Computed values

According to r²SCAN, wurtzite GaN with 4.17% Mg and 2.08% Ta on the cation sublattice (fully relaxed, single Ga45Mg2TaN48 SQS, single domain) (remark: not checked against measurements) has a piezoelectric constant e33 of 0.79 C/m², a piezoelectric constant e31 of -0.40 C/m², a piezoelectric constant e15 of -0.27 C/m² and a piezoelectric constant e31,f of a clamped film of -0.61 C/m².